Crystal; System; Functional; Remark; Result
CH2CCCCH* on Mo(110); -; r²SCAN+rVV10//rev-vdW-DF2; the same calculation in rev-vdW-DF2 missed its lab check; ΔE_form (ref. CH4(g) and H2(g)) 4.77 eV
4H polytype of SiC (P6₃mc) in which phosphorus occupies 1.56% of the silicon sites (7.6×10²⁰ dopants per cm³); neutral dopant in a periodic supercell, quasi-cubic site with 4 C neighbors, undoped r2SCAN lattice parameters, 3m site symmetry, without SOC; r2SCAN meta-GGA; "the same calculation in HSE06 missed its lab check; another form is close in energy, and other methods may prefer it"; "Fermi energy EF above the valence-band maximum (VBM) 2.853 eV; electron effective mass from the plasma frequency 0.442 m_e; intraband plasma frequency 1.54 eV"
interstitial H near the interface of amorphous Al2O3 on amorphous InGaZn4O7; 4.5 Å into the amorphous Al2O3 from interface 1, bonded to 1 O at charge +1, bonded to 2 Al at charge -1; HSE06 hybrid DFT; "one site in one model; one charge is only metastable; this method missed its lab check; includes rebonding"; mass-weighted atomic displacement on charge capture or emission, ΔQ (+1/-1) 10.9 amu^½ Å
mono-Cl-terminated Si(111), one Cl per top-layer Si; "etch step (*Si)SiCl3 + *Si-Cl → *Si-*Si + SiCl4(g), where the two that stay were already bonded before the step (SiCl4 leaving, with a neighbour's Cl; once the site has reacted with 2 HCl), periodic surface cell, 1.15 nm² in area"; HSE06-D3(BJ)//r²SCAN+rVV10 with a ωB97M-V cluster correction; "r2SCAN+rVV10 missed its lab check on desorption; includes the strain of a crowded layer"; ΔE_rxn including desorption of the products 0.10 eV